Simulation summary

amorphous In-Zn-O with In:Zn = 2:1, Zn atom (neighbours O at 1.93, 2.02 and 2.03 Å; H at 1.63 Å; nearest metal Zn at 2.88 Å; 1.63 Å from the defect) at interstitial H (charge -1; as H on metal; nearest metals Zn at 1.6 Å, In at 2.1 Å, In at 3.1 Å, In at 3.6 Å and Zn at 3.6 Å) by DFT (r2SCAN) (remark: not checked against measurements; a learned potential made the glass; usually not the lowest form at this charge; without the cell's charged background, about 0.2 eV higher per unit of positive charge; with the core hole its sign may differ) -> initial-state zinc 1s core-electron binding energy minus its mean value in the film without defects 0.30 eV, ΔE_B(Zn 1s, initial state) with respect to the same site in the defect-free cell -0.11 eV
isolated system of one neutral nitrogen atom and one neutral tungsten atom, energies in the center-of-mass system, classical scattering by the repulsive branch of the lowest state identified by scalar-relativistic MP2 (remark: not checked against measurements; less sure, as one determinant describes the pair poorly) -> momentum-transport cross section for collisions at 300 eV 1.65 Å², momentum-transport cross section for collisions at 1000 eV 0.854 Å², momentum-transport cross section for collisions at 3000 eV 0.409 Å²
CuAl2 (No. 140), unsupported nanowire of diameter 1.35 nm with its axis along [110], made, wire stoichiometry Al56Cu28, 84 atoms in the 1D unit cell by RPBE on rescaled r²SCAN geometries -> electronic density of states at the Fermi energy, N(E_F) 0.430 states/(eV atom)
bare Mo(110), N atom (bonded to 3 C, and to Mo of the surface) of intact adsorbed NEt3, coverage 0.89 per nm² by RPBE ΔSCF on r²SCAN+rVV10 geometries (remark: not checked against measurements) -> core-level N 1s binding-energy shift (relative to N bonded to 3 C in gaseous NEt3, after adding the adsorbate-free surface's work function) 0.41 eV
pseudomorphic Nb film on Au(111), 3 ML coverage by r²SCAN+rVV10 -> workfunction 4.77 eV, shortest distance between the first layer and substrate Au atoms 2.86 Å, mean Bader charge per first-layer atom 0.38 e, size of the outermost atomic layer's Hirshfeld spin moment, per atom 0.00 μ_B, E_d − E_F of the surface layer 0.90 eV
Cu (No. 225), freestanding (111) thin film (t = 3.1 nm), 15-atomic-layer slab, ordered N adsorption on the top side at a coverage of 9 × 10¹⁴ atoms/cm² by DFT (r2SCAN) (remark: not checked against measurements; the adsorbed layer is unstable against desorbing as molecules) -> adsorption energy per N atom relative to ½ N2 (negative = bound, no ZPE) 1.91 eV
the gas-phase dissociation ZrMe3⁻ → ZrMe2⁻ + CH3 by ωB97M-V//ωB97X-D3(BJ) (remark: not checked against measurements) -> energy of dissociation at 0 K 2.95 eV
bond scission of adsorbed CH2CHCH(CH2)O that gives CH2CH(O)CHCH* and H* on iridium (111) by r²SCAN+rVV10//rev-vdW-DF2 (remark: the same calculation in rev-vdW-DF2 missed its lab check) -> intrinsic activation energy of the surface step, from the adsorbed reactant 0.53 eV